Computed values

Pb8Se5STe2 (F222) | r²SCAN (remark: doubtful: the cell's symmetry or starting geometry may have kept it from a lower structure) | alloy formation enthalpy from the Fmmm parent compounds Pb₄Se₃Te and Pb₄S₃Te 3.372 meV per atom